Formula, Space group, System, Method, Remark, Result
TiMo2Ga2, P4/mbm, "(100) slab, 16.7 Å thick layer", DFT (PBEsol), -, work function 4.40 eV
MgLaYAg, P4mm, -, SevenNet-0 (machine-learned potential), -, elastic constant C44 13.63 GPa; Poisson's ratio (Hill average) 0.388; longitudinal speed of sound in a polycrystal 3.222 km/s; transverse speed of sound in a polycrystal 1.377 km/s; elastic Debye temperature 153.2 K
NaTl2MnCl6, I4/m, "neutral interstitial thallium, cell size N_atoms = 30", r2SCAN+rVV10, -, net spin moment of the cell 13 μB; largest spin moment on one atom 4.419 μB
GeSi5, P63mc, "neutral silicon vacancy (site 3 of 5), germanium-rich, 48 atoms/cell", hybrid DFT (HSE06), doubtful: it includes the strain energy of another functional's geometry, formation energy 3.15 eV
MgLa2, Cmcm, "(001) slab, 11.4 Å thick layer", hybrid DFT (HSE06), "doubtful: the cells may differ in a second way, such as a distortion that only some of them made, so their differences needn't come from the stated change", work function 3.12 eV
Pd3Ag, Pm-3m, "(111) surface, 9.0 Å film", DFT (r2SCAN), -, mean distance to the nearest neighbour 2.772 Å; distance between the film's outermost nuclei 7.014 Å; shortest distance between two atoms 2.766 Å
HfSi2, C2/c, "hafnium-site indium, sublattice concentration 1/10", MACE-MPA-0 (machine-learned potential), -, substitution energy 4.70 eV
LaCu2GeSi, I4mm, "silicon-site antimony, sublattice concentration 1/5", r2SCAN+SOC, -, density of states within about 0.4 eV of the Fermi level 0.240 states/eV per atom
HfZrAsP, R3m, "neutral Zr vacancy, 28-atom cell", DFT (r2SCAN), -, mean outward shift of the defect site's first shell of neighbours -0.004 Å; largest shift of a host atom 0.101 Å
AsSeCl, C2/m, -, EV93, -, mean electron effective mass 0.70 electron masses
La2PtCuGe4, C2, "lanthanum-site potassium (next to 4 Cu, 10 Ge and 1 Pt), sublattice concentration 1/8", AM05, -, density of states within about 0.4 eV of the Fermi level 0.365 states/eV per atom
Zr2TiRh3, Immm, -, r2SCAN+SOC, doubtful: it includes the strain energy of another functional's geometry, formation energy -0.89 eV per atom